Simulation summary

- silicon [Fd-3m], 90° Shockley partial dislocation with an Cl interstitial, Burgers vector 1/6⟨112⟩, line along ⟨110⟩, glide plane (111), core structure: glide set, with the double-period reconstruction, one defect per 15.4 Å of line: r2SCAN (remark: this method missed its lab check) dislocation binding energy of the defect with charge +1, positive if attractive 1.77 eV
- gallium arsenide [F-43m], silicon on the gallium sublattice at the Ga-core 30° Shockley partial dislocation, Burgers vector 1/6⟨112⟩, line along ⟨110⟩, glide plane (111), core structure: glide set, with its core atoms paired along the line, one defect per 16.0 Å of line: HSE06 on r2SCAN geometries (remark: the same calculation in r2SCAN missed its lab check in Si; includes the potential of a charged line, which depends on the cell) dislocation binding energy of the defect with charge +1, positive if attractive 0.67 eV
- SiC [P63mc], Sn on Si's site at the C core of the basal 30° Shockley partial, 4H polytype, Burgers vector 1/3⟨1-100⟩, line along ⟨11-20⟩, glide plane (0001), core structure: glide set, with its core atoms paired along the line, one defect per 12.3 Å of line: HSE06 on r2SCAN geometries (remark: the same calculation in r2SCAN missed its lab check in Si) dislocation binding energy of the defect with charge 0, positive if attractive 0.78 eV